Simulation summary

* amorphous Al2O3 with 7.2 OH/nm², reaction Mo(MeCp)(CO)2(NO) → Mo(MeCp)(CO)(NO)* + CO (Mo(MeCp)(CO)2(NO) = dicarbonyl(methylcyclopentadienyl)(nitrosyl)molybdenum) at a full inhibitor layer of (dimethylamino)trimethylsilane (bound by SiMe3(NMe2) + H* → SiC3H9* + C2H7N; 2.7 per nm²), 1.11 nm² cell: r2SCAN+rVV10 (remark: an unconfirmed saddle; one patch of a glass that a learned potential made; the slab has a lower form) Bader charge on the reacting O atom in the transition state -1.45 e, Bader charge on the reacting Mo atom in the transition state 1.59 e, Bader charge on the reacting C atom in the transition state 1.12 e
* amorphous SiO2 with 4.1 OH/nm², reaction O-[C3H9Si]* + MoF6 → O-MoF5* + [C3H9Si]F at a full inhibitor layer of (dimethylamino)trimethylsilane (bound by SiMe3(NMe2) + H* → SiC3H9* + C2H7N; 2.8 per nm²), less one molecule per cell,, 1.45 nm² cell: r2SCAN+rVV10 (remark: an unconfirmed saddle; one patch of a glass that a learned potential made; the slab has a lower form) Bader charge on the reacting O atom in the transition state -1.47 e, Bader charge on the reacting Si atom in the transition state 2.98 e, Bader charge on the reacting Mo atom in the transition state 3.17 e, Bader charge on the reacting F atom in the transition state -0.72 e
* amorphous HfO2 with 6.7 OH/nm², reaction O-H* + Ru(tmm)(CO)3 → O-Ru(CO)3(tmm·H)* (Ru(tmm)(CO)3 = tricarbonyl(trimethylenemethane)ruthenium) at a full inhibitor layer of acetic acid (bound by AcOH + OH* → C2H3O2* + H2O; 6.7 per nm²), less one molecule per cell,, 1.19 nm² cell: r2SCAN+rVV10 (remark: a surface atom is drawn up, over an unknown barrier; an unconfirmed saddle; one patch of a glass that a learned potential made) Bader charge on the reacting O atom in the transition state -1.21 e, Bader charge on the reacting H atom in the transition state 0.43 e, Bader charge on the reacting Ru atom in the transition state 1.06 e, Bader charge on the reacting C atom in the transition state -0.16 e